Formula; Space group; System; Method; Remark; Result
tetragonal CoSc3Zn2; P4/mmm, No. 123; (110)-oriented surface, thickness t = 6.8 Å; DFT (r2SCAN); doubtful; surface energy 1.56 J/m²
YAl2In3Te6; C2/m; -; DFT (PBEsol); -; volume 29.0 Å³ per atom
Mg2CuTeO6; P1; neutral Mg vacancy (5-fold site), 30-atom cell; hybrid DFT (HSE06); -; "calculated gap between filled and empty levels 0.942 eV; net spin moment of the cell 3 μB; largest spin moment on one atom 1.045 μB"
orthorhombic MnN3Zn2; Cmc21, No. 36; (100)-oriented surface, thickness t = 9.4 Å; hybrid DFT (HSE06); "not the ground state; doubtful"; calculated band gap 1.16 eV
tetragonal Ni3PtSi4Y2; P-4m2, No. 115; neutral Y vacancy defect, 30-atom supercell, referenced to the pure elements; MACE-MPA-0 (machine-learned potential); -; formation energy 4.24 eV
hexagonal Ge3Hf3Ta2; P63/mcm, No. 193; neutral Ne interstitial defect, 32-atom supercell, referenced to the pure elements; DFT (PBEsol); -; formation energy 4.09 eV
rhombohedral ordered Cd0.5Hg0.5S; R-3m, No. 166; -; HSEsol; -; calculated smallest direct gap 1.745 eV
Pd3CuGa2; C2/c; -; DFT (r2SCAN); -; "lattice constant a 7.293 Å; lattice constant b 13.16 Å; lattice constant c 5.118 Å"
AgCuGeSe3; Cc; (010) surface, 18.1 Å film; hybrid DFT (HSE06); doubtful: it includes the strain energy of another functional's geometry; surface energy 0.28 J/m²
tetragonal Ag2Bi2Sr; P4/nmm, No. 129; (100)-oriented surface, thickness t = 4.7 Å; DFT (r2SCAN); -; "mean distance to the nearest neighbour 2.906 Å; distance between the film's outermost nuclei 3.321 Å; shortest distance between two atoms 2.819 Å"
tetragonal AgLa2Sc; P4mm, No. 99; neutral antisite Ag on the Sc sublattice, supercell of 32 atoms; hybrid DFT (HSE06); -; density of states within about 0.4 eV of the Fermi level 1.036 states/eV per atom
Au2In; -; film, in (101) orientation,, roughly 9 Å in thickness, outermost In sites occupied by Sn; HSE12; -; calculated band gap 0.00 eV
monoclinic I3InSn; C2/m, No. 12; -; DFT (PBEsol); -; "hole mass (harmonic mean over directions) 0.383 m_e; shear modulus (Hill average) 6.92 GPa; Young's modulus (Hill average) 17.53 GPa; Poisson's ratio (Hill average) 0.267; longitudinal speed of sound in a polycrystal 2.038 km/s"
orthorhombic Cs2PdS2; Immm, No. 71; (010)-oriented surface, thickness t = 18.4 Å; SevenNet-0 (machine-learned potential); -; surface energy 0.31 J/m²
tetragonal HfMoO4; I41/amd, No. 141; (110)-oriented surface, thickness t = 5.3 Å; DFT (r2SCAN); doubtful: two programs disagree under PBEsol; magnetic moment 0.33 μB per atom
monoclinic AlO3V; P21/m, No. 11; -; SCAN+rVV10; not the ground state; magnetic moment 0.40 μB per atom